missing O atom with S added, near the boundary of amorphous Al₂O₃ on amorphous InGaZnO₄, at a depth of 0.7 Å in amorphous InGaZnO₄ from interface 2
functional: HISS
remark: one site in one model; a lower structure may be missing; not checked against measurements
binding energy of S relative to a free S atom (positive if bound), Fermi level at the CBM of amorphous InGaZnO₄: 4.63 eV